First-principles data

- Ba₂Y₂LiAg₃ (space group I4mm), -1% [001] uniaxial strain: LAK density of states within about 0.2 eV of the Fermi level 0.872 states/eV per atom
- HfPt₂O₆ (space group P3̄1m): DFT-r2SCAN lattice constant a 5.193 Å, lattice constant c 4.378 Å, density 10.80 g/cm³, mean distance to the nearest neighbour 2.023 Å